Calculated properties

Al(111) + 1.2 S/nm² (adsorbed on the bare surface), cell area 0.83 nm² by r2SCAN+rVV10 (remark: from a provisional projection) => ⟨ICOHP⟩ of intact Al–Al back bonds, before modification, surface Al sites taking up 1 added S -1.97 eV, mean ICOHP of the intact Al–Al back bonds after modification, for surface Al bonded to 1 added S -1.70 eV